According to RPBE//rev-vdW-DF2, the reaction Mo(CH2CHCH2)Cp(CO)2* → Mo(cyclo[CCHCHCHCH])(CH2CHCH2)(CO)2* + H* on Mo(110) precovered with 1.7 CH2CHCH2 per nm² (periodic surface cell of 1.75 square nanometres) (remark: an adsorbed state may be short-lived) has a forward activation barrier from the adsorbed reactant of 1.44 eV.